First-principles data

## 4H-silicon carbide, Mn replacing Si, 4H polytype, charge -1, spin 2, on the quasi-cubic site of Si, about Cs symmetry, nucleus: Si with 4 C at 1.83 to 1.90 Å, 3.09 Å from the atom with the most spin, mean of 2 alike, the lower in isotropic coupling's size of 2 such
r²SCAN on HSE06 geometries results
remark: the isotropic part lacks core polarization
²⁹Si Fermi contact term: -6.80 MHz
silicon-29 dipolar hyperfine coupling constant (A∥ − A_iso)/2: -0.56 MHz

## diamond cubic Si in Fd-3m, interstitial Zr, charge 0, spin 1, about C3v symmetry, nucleus: Si with 4 Si at 2.33 to 2.49 Å and 1 Zr at 2.82 Å, 2.82 Å from the atom with the most spin, mean of 3 alike
DD-PBE0 on HSE06 geometries results
remark: the ground state is unsure; not fully relaxed; the isotropic part lacks core polarization
²⁹Si Fermi contact term: 2.20 MHz
silicon-29 dipolar hyperfine coupling constant (A∥ − A_iso)/2: -2.01 MHz

## beta-silicon nitride, Ta interstitial, charge +3, spin 1, about S6 symmetry, nucleus: Si with 4 N at 1.72 to 1.75 Å, 4.55 Å from the atom with the most spin, mean of 6 alike
r²SCAN on HSE06 geometries results
remark: the isotropic part lacks core polarization
²⁹Si Fermi contact term: -0.48 MHz
silicon-29 dipolar hyperfine coupling constant (A∥ − A_iso)/2: -0.13 MHz

## alpha-quartz silicon dioxide, F interstitial paired with N replacing O, charge +1, spin 1/2, about C1 symmetry, nucleus: Si with 3 O at 1.58 Å and 1 N at 1.84 Å, 1.84 Å from the atom with the most spin
PBEsol on HSE06 geometries results
remark: the isotropic part lacks core polarization
²⁹Si Fermi contact term: 21.6 MHz
silicon-29 dipolar hyperfine coupling constant (A∥ − A_iso)/2: 0.15 MHz